Computed values

We ran ωB97M-V//r2SCAN+rVV10 on a neutral In atom on Ga's site in clean GaN(000-1)-2×2 with Ga adatoms (1.05 nm² cell) (remark: r2SCAN+rVV10 missed its lab check) and found that its energy change on moving the atom from the sixth to the fourth layer is -0.07 eV.